Calculated properties

aqueous cleavage of the Hf-O bond of Hf(OH)3-OTi(OH)3 (a cluster model of doped or mixed HfO2) by F⁻, plus 3 explicit H2O, etchant conc. 1 M, route beginning with attachment of the incoming group to the metal / B3LYP-D4/C-PCM (remark: this method missed its lab check; the metal has fewer neighbors than in many solids, so may react far more easily than its film; the metal may hold too few waters; ωB97M-V's barriers on metals are below measured ones; forms with a further bridge, which can be much lower, were left out) / ΔG(lower → upper point) at T = 25 °C using the barrier-determining pair from ωB97M-V 69.3 kJ mol⁻¹
neutral aqueous hydrolysis of Zn(OH)(H<sub>2</sub>O)<sub>2</sub>–TeH (a cluster mimicking ZnTe) at the Zn–Te bond, hydrolysis pathway, in pure water, 3 extra water molecules treated explicitly / B3LYP-D4/C-PCM (remark: this method missed its lab check; the vibrations don't confirm a saddle; the metal has fewer neighbors than in many solids, so may react far more easily than its film; the metal may hold too few waters; ωB97M-V's barriers on metals are below measured ones) / ΔG(lower → upper point) at T = 25 °C using the barrier-determining pair from ωB97M-V 55.6 kJ mol⁻¹
the aqueous oxidation of the Si-C bond of Si(OH)2F-CH3 (a cluster model of a low-k organosilicate) by peracetic acid, 3 further explicit waters, etchant at 1 mol/L, multistep oxidation / B3LYP-D4/C-PCM (remark: this method missed its lab check; B3LYP-D4 and ωB97M-V disagree, so the saddle may be misplaced) / ΔG(lower → upper point) at T = 25 °C using the barrier-determining pair from ωB97M-V 116.9 kJ mol⁻¹
water-phase oxidation of Si-Si in the silicon model cluster Si(SiH<sub>3</sub>)<sub>2</sub>F-SiH<sub>3</sub> by peroxyacetic acid with HF, +3 explicit H2O, [preassociated etchant] = 1 M, stepwise oxidation / B3LYP-D4/C-PCM (remark: this method missed its lab check) / ΔG(lower → upper point) at T = 25 °C using the barrier-determining pair from ωB97M-V 66.0 kJ mol⁻¹
In-O bond breaking by HF(aq) in In<sub>2</sub>O<sub>3</sub> modeled as an In(OH)<sub>2</sub>(H<sub>2</sub>O)-OIn(OH)<sub>2</sub>(H<sub>2</sub>O) cluster, plus 3 explicit H2O, etchant conc. 1 M, route beginning with attachment of the incoming group to the metal / B3LYP-D4/C-PCM (remark: this method missed its lab check; the metal has fewer neighbors than in many solids, so may react far more easily than its film; the metal may hold too few waters; ωB97M-V's barriers on metals are below measured ones; forms with a further bridge, which can be much lower, were left out) / ΔG(lower → upper point) at T = 25 °C using the barrier-determining pair from ωB97M-V 32.9 kJ mol⁻¹
aqueous cleavage of the Ti-N bond of Ti(OOH)(OH)2-NHTi(OH)3 (a cluster model of titanium nitride in peroxide) by OH⁻, 1 M etchant, +3 explicit H2O, hydrolytic cleavage / B3LYP-D4/C-PCM (remark: this method missed its lab check; the metal has fewer neighbors than in many solids, so may react far more easily than its film; the metal may hold too few waters; ωB97M-V's barriers on metals are below measured ones; forms with a further bridge, which can be much lower, were left out) / ΔG(lower → upper point) at T = 25 °C using the barrier-determining pair from ωB97M-V 24.3 kJ mol⁻¹
Sn–N bond cleavage in SnF<sub>3</sub>-NHSn(OH)<sub>3</sub> (a cluster model of an oxidized tin nitride surface) by OH⁻ in aqueous solution, 1 M etchant, +3 explicit H2O, hydrolytic cleavage / B3LYP-D4/C-PCM (remark: this method missed its lab check; rough, as its top isn't a saddle; the metal has fewer neighbors than in many solids, so may react far more easily than its film; the metal may hold too few waters; ωB97M-V's barriers on metals are below measured ones; forms with a further bridge, which can be much lower, were left out) / ΔG(lower → upper point) at T = 25 °C using the barrier-determining pair from ωB97M-V 91.0 kJ mol⁻¹
acid hydrolysis of the Si–N bond in the silicon nitride cluster model SiF<sub>3</sub>-N(SiH<sub>3</sub>)<sub>2</sub> by H<sub>3</sub>O⁺ in aqueous solution, associative pathway, 4 additional explicit waters, etchant concentration 1 mol/L / B3LYP-D4/C-PCM (remark: this method missed its lab check; probably too high, as the hydronium must stay beside the bond; ωB97M-V's Si-N barriers are far below those from measured etch rates) / ΔG(lower → upper point) at T = 25 °C using the barrier-determining pair from ωB97M-V 51.5 kJ mol⁻¹
Si etch reaction in which OH⁻(aq) accompanied by N(CH<sub>3</sub>)<sub>4</sub>⁺(aq) cleaves the Si-Si bond of the model cluster SiH(OH)<sub>2</sub>-SiH<sub>3</sub>, 3 extra explicit H2O, [preassociated etchant] = 1 M, associative mechanism / B3LYP-D4/C-PCM (remark: this method missed its lab check; rough, as its top isn't a saddle) / ΔG(lower → upper point) at T = 25 °C using the barrier-determining pair from ωB97M-V 68.5 kJ mol⁻¹
SiH(OH)<sub>2</sub>-NHSiH<sub>3</sub> + N(CH<sub>3</sub>)<sub>4</sub>⁺/OH⁻ reaction in water (Si–N cleavage, silicon nitride cluster model), 3 extra explicit H2O, [preassociated etchant] = 1 M, associative mechanism / B3LYP-D4/C-PCM (remark: this method missed its lab check; ωB97M-V's Si-N barriers are far below those from measured etch rates) / ΔG(lower → upper point) at T = 25 °C using the barrier-determining pair from ωB97M-V 79.7 kJ mol⁻¹
aqueous-phase reaction of the HF<sub>2</sub>⁻ anion with the cyclic silicon nitride cluster SiF<sub>2</sub>NH(SiH<sub>2</sub>NH) that breaks the Si–N bond of SiF<sub>2</sub>-NH, associative pathway, 3 additional explicit waters, etchant concentration 1 mol/L / B3LYP-D4/C-PCM (remark: this method missed its lab check; rough, as its top isn't a saddle; ωB97M-V's Si-N barriers are far below those from measured etch rates) / ΔG(lower → upper point) at T = 25 °C using the barrier-determining pair from ωB97M-V 26.9 kJ mol⁻¹
the aqueous cleavage of the In-P bond of In(OH)2(H2O)-PH2 (a cluster model of InP) by OH⁻, 6 further explicit waters, etchant at 1 mol/L, hydrolysis / B3LYP-D4/C-PCM (remark: this method missed its lab check; the metal has fewer neighbors than in many solids, so may react far more easily than its film; the metal may hold too few waters; ωB97M-V's barriers on metals are below measured ones) / ΔG(lower → upper point) at T = 25 °C using the barrier-determining pair from ωB97M-V 122.7 kJ mol⁻¹
the aqueous cleavage of the Si-C bond of Si(OH)3-C6H5 (a cluster model of a low-k film, as made or after a plasma) by water, 3 further explicit waters, in pure water, direct path with no adduct / B3LYP-D4/C-PCM (remark: this method missed its lab check) / ΔG(lower → upper point) at T = 25 °C using the barrier-determining pair from ωB97M-V 178.6 kJ mol⁻¹
aqueous etching of the Si–O linkage of the cluster Si(OH)<sub>3</sub>-OC<sub>2</sub>H<sub>5</sub>, a model of deposited SiO<sub>2</sub>, by HF, associative pathway, 3 additional explicit waters, etchant concentration 1 mol/L / B3LYP-D4/C-PCM (remark: this method missed its lab check) / ΔG(lower → upper point) at T = 25 °C using the barrier-determining pair from ωB97M-V 70.0 kJ mol⁻¹
aqueous cleavage of the Si-Ge bond of Si(OH)-Ge at a corner of a ten-atom cage cut from silicon and capped with H, as on a (111) face, with Si elsewhere (a cluster model of SiGe) by OH⁻, direct reaction in 1 M etchant without forming an adduct, 3 extra explicit solvent waters / B3LYP-D4/C-PCM (remark: this method missed its lab check; ωB97M-V's barriers for Ge and SiGe are far above those from measured etch rates) / ΔG(lower → upper point) at T = 25 °C using the barrier-determining pair from ωB97M-V 74.4 kJ mol⁻¹
the aqueous cleavage of the Si-O bond of Si(OH)3-OB(OH)3⁻ (a cluster model of borosilicate glass) by H2PO4⁻, 3 further explicit waters, etchant at 1 mol/L, associative path / B3LYP-D4/C-PCM (remark: this method missed its lab check; continuum solvation is poor at so high a charge) / ΔG(lower → upper point) at T = 25 °C using the barrier-determining pair from ωB97M-V 70.6 kJ mol⁻¹
aqueous cleavage of the Hf-O bond of Hf(OH)3-OY(OH)2(H2O) (a cluster model of doped or mixed HfO2) by acid hydrolysis with H3O⁺, 1 M etchant, +3 explicit H2O, hydrolytic cleavage / B3LYP-D4/C-PCM (remark: this method missed its lab check; the metal has fewer neighbors than in many solids, so may react far more easily than its film; the metal may hold too few waters; ωB97M-V's barriers on metals are below measured ones; forms with a further bridge, which can be much lower, were left out) / ΔG(lower → upper point) at T = 25 °C using the barrier-determining pair from ωB97M-V 35.7 kJ mol⁻¹
aqueous oxidation of the Si-Sb bond of SiH2(OH)-SbH2 (a cluster model of antimony-doped silicon) by H2O2 with F⁻, +3 explicit H2O, [preassociated etchant] = 1 M, stepwise oxidation / B3LYP-D4/C-PCM (remark: this method missed its lab check) / ΔG(lower → upper point) at T = 25 °C using the barrier-determining pair from ωB97M-V 67.8 kJ mol⁻¹
H<sub>3</sub>O⁺-assisted hydrolysis of SiH(GeH<sub>3</sub>)<sub>2</sub>–GeH<sub>3</sub> (a cluster mimicking SiGe) at the Si–Ge bond in water, direct reaction in 1 M etchant without forming an adduct, 3 extra explicit solvent waters / B3LYP-D4/C-PCM (remark: this method missed its lab check; probably too high, as the hydronium must stay beside the bond; ωB97M-V's barriers for Ge and SiGe are far above those from measured etch rates) / ΔG(lower → upper point) at T = 25 °C using the barrier-determining pair from ωB97M-V 184.1 kJ mol⁻¹
Si–O bond cleavage in Si(OSiH<sub>3</sub>)<sub>3</sub>-OSiH<sub>3</sub> (a cluster model of SiO<sub>2</sub>) by H<sub>3</sub>PO<sub>4</sub> together with H<sub>3</sub>O⁺ in aqueous solution, 3 extra explicit H2O, [preassociated etchant] = 1 M, associative mechanism / B3LYP-D4/C-PCM (remark: this method missed its lab check) / ΔG(lower → upper point) at T = 25 °C using the barrier-determining pair from ωB97M-V 74.9 kJ mol⁻¹
the aqueous cleavage of the Si-O bond of SiH(OSiH3)2-OSiH3 (a cluster model of hydrogen silsesquioxane) by HF2⁻, 3 further explicit waters, etchant at 1 mol/L, associative path / B3LYP-D4/C-PCM (remark: this method missed its lab check) / ΔG(lower → upper point) at T = 25 °C using the barrier-determining pair from ωB97M-V 65.8 kJ mol⁻¹